First-principles data

With rev-vdW-DF2, we obtain for solid Au(PF3)Cl (molecular crystal, space group Pnma, 4 formula units per primitive cell) a mean Au-Cl bond length of 2.298 Å, a mean Au-P bond length of 2.204 Å, a shortest intermolecular Cl-P contact of 3.42 Å, a shortest intermolecular P-F contact of 3.18 Å, a shortest intermolecular Cl-F contact of 3.15 Å and a shortest intermolecular Au-Au contact of 3.22 Å.